Computed values

We ran a photovoltaic cell's simulation (drift-diffusion, with HSE06's gap and AMSET on r2SCAN's bands) on ordered Ga0.5Al0.5Sb (No. 160) and found that its solar cell efficiency is 8.1 %, its fill factor (FF) under sunlight is 61 %, its Isc per watt of incident sunlight is 444 mA/W and its open-circuit voltage under solar illumination is 0.30 V.